Calculated properties

isolated slab with 8 metal-atom layers built from bulk ferroelectric Pca21 ZrO₂ in the (011) orientation, bulk polarization along c, 1×2 supercell, OH⁻ on the positive termination and H⁺ on the negative one, each at a coverage of 1 per 76 Å² cell | one-shot HSE06 on r2SCAN+rVV10 orbitals and geometries (remark: not checked against measurements; includes the effect of the field from its faces' net charge; rough, as the bare film leaves this phase) | energy change from the bare film (per pair of charges put on the faces, taking up H2O, negative if favorable): 0.552 eV
isolated slab with 5 metal-atom layers built from bulk ferroelectric Pca21 HfO₂ in the (111) orientation, polar axis [001], H₂O-covered surfaces (3 H₂O/45 Å² each) | r2SCAN on r2SCAN+rVV10 geometries (remark: the same calculation in r2SCAN+rVV10 missed its lab check; includes the effect of the field from its faces' net charge) | energy change from the bare film (per H2O taken up, negative if favorable): -1.341 eV